Simulation summary

Formula & Space group & Method & Remark & ΔE_f [eV/atom] \\
\hline
Hf3Ti2C2N3 & #44 & LDA & doubtful: it includes the strain energy of another functional's geometry & -1.87 \\